Simulation summary

We ran optB86b-vdW on Tl6SI4 (P4/mnc) and found that its formation energy is -0.6 eV atom⁻¹. As measured, it has a formation enthalpy of -595.1 kJ/mol (298 K, EMF).

We ran DD-RSH-CAM on AgTe (Pnma) (on the r2SCAN structure) and found that its calculated min. direct gap is 0.81 eV. Experimentally, AgTe (Pnma) has a band gap of 0.73 eV (orthorhombic).